When Al2SnO5 [Cmcm] is calculated with PBEsol, the Debye temperature Θ_D from the average sound velocity is 617.4 K.

When CaMg5P4 [P-3m1] is calculated with PBEsol, the Debye temperature Θ_D from the average sound velocity is 472.7 K.